Calculated properties

Formula	Space group	System	Functional	Result
Nb2AsP	Imm2	+3% uniaxial strain along [010]	DFT (PBEsol)	average volume per atom 16 Å³ per atom
As3N5	Imm2	+2.4% biaxial strain in the (100) plane, other dimensions held	DFT (PBEsol)	hole effective mass mh* harmonically averaged over directions 1.407 m_0; total energy per atom referenced to zero strain 5.217 meV per atom; avg. in-plane stress (+ = tension) 3.101 GPa